{"formula": "Ga8Se5S3", "sg": "P3m1", "case": "neutral Ga interstitial, 48-atom cell, from the pure elements", "xc": "r2SCAN+D3(BJ)", "E_form [eV]": 2.18}
{"formula": "AlLiO6Sn2", "sg": "R3, rhombohedral", "case": "point defect Li_Sn (q = 0) (site 1 of 2), 40-atom supercell, elemental reference states", "xc": "GGA-PBEsol", "E_form [eV]": 5.78}
{"formula": "Hf2TiSiO8", "sg": "Cmm2", "case": "neutral O vacancy (site 2 of 4), 24-atom cell, from the pure elements", "xc": "GGA-PBE", "E_form [eV]": 5.64}
{"formula": "BrCrS", "sg": "Pmmn, orthorhombic", "case": "point defect V_S (q = 0), 36-atom supercell, elemental reference states", "xc": "r2SCAN+rVV10", "remark": "doubtful", "E_form [eV]": 3.16}
{"formula": "Cl4Hf", "sg": "P-1, triclinic", "case": "point defect V_Cl (q = 0) (1-fold site), 30-atom supercell, Cl-rich conditions", "xc": "PBE+D3(BJ)", "E_form [eV]": 3.65}
{"formula": "Mo2S8TaTi", "sg": "Pmm2, orthorhombic", "case": "point defect S_Mo (q = 0) (site 1 of 2), 24-atom supercell, elemental reference states", "xc": "LDA", "remark": "doubtful: it includes the strain energy of another functional's geometry", "E_form [eV]": 3.81}
{"formula": "AlGaIn2N4", "sg": "Pm, monoclinic", "case": "point defect In_Ga (q = 0), 32-atom supercell, elemental reference states", "xc": "MACE-MPA-0 (machine-learned potential)", "E_form [eV]": 1.31}
{"formula": "Ga5AlN5P", "sg": "R3", "case": "neutral P-on-N antisite (site 3 of 3), 24-atom cell, from the pure elements", "xc": "GGA-PBEsol", "E_form [eV]": 2.36}
{"formula": "C3Mo2Ti2", "sg": "R3m, rhombohedral", "case": "point defect Mo_Ti (q = 0) (site 2 of 2), 28-atom supercell, elemental reference states", "xc": "LAK", "remark": "doubtful: it includes the strain energy of another functional's geometry", "E_form [eV]": 0.86}
{"formula": "InAl2P3", "sg": "I-4m2", "case": "neutral In interstitial, 30-atom cell, from the pure elements", "xc": "GGA-PBE", "remark": "doubtful: it includes the strain energy of another functional's geometry", "E_form [eV]": 5.01}
{"formula": "ordered Hf0.5Ti0.5O2", "sg": "P2_1, monoclinic", "case": "point defect V_O (q = 0) (site 4 of 4), 24-atom supercell, elemental reference states", "xc": "MACE-MPA-0 (machine-learned potential)", "E_form [eV]": 4.72}
{"formula": "Al2BGaN4", "sg": "Pm, monoclinic", "case": "point defect V_B (q = 0), 32-atom supercell, elemental reference states", "xc": "rev-vdW-DF2", "remark": "doubtful: a reported test of magnetic order or of stability may not show what is said of it", "E_form [eV]": 4.36}
{"formula": "CaCN2", "sg": "C2/m", "case": "neutral Ca vacancy, under -0.5% of biaxial strain in the (0001) plane, 32-atom cell, from the pure elements", "xc": "rSCAN", "remark": "doubtful: it includes the strain energy of another functional's geometry", "E_form [eV]": 8.71}
{"formula": "ordered Hf0.25Zr0.75O2", "sg": "I-42m, tetragonal", "case": "point defect V_Zr (q = 0) (site 2 of 2), 24-atom supercell, elemental reference states", "xc": "GGA-PBE", "E_form [eV]": 15.86}
{"formula": "ordered Ge0.5Si2.5N4", "sg": "Pm, monoclinic", "case": "point defect Si_i (q = 0), 28-atom supercell, elemental reference states", "xc": "PET-OMat-S (machine-learned potential)", "E_form [eV]": 5.22}
{"formula": "PtTe", "sg": "R-3m, rhombohedral", "case": "point defect V_Te (q = 0), biaxially strained by -1% in the (0001) plane, supercell of 28 atoms, tellurium-rich", "xc": "GGA-PBEsol", "remark": "doubtful: it includes the strain energy of another functional's geometry", "E_form [eV]": 2.44}